DFT results

## Si, chromium–aluminum defect pair (Cr_i–Al_Si), charge +1, spin 2, about Cs symmetry, nucleus: Si with 3 Si at 2.34 to 2.39 Å, 1 Al at 2.47 Å and 1 Cr at 2.75 Å, 2.75 Å from the atom with the most spin
PBEsol on HSE06 geometries results
remark: the isotropic part lacks core polarization
isotropic ²⁹Si hyperfine coupling a: -1.03 MHz
axial ²⁹Si hyperfine coupling b (A∥ = a + 2b): -2.51 MHz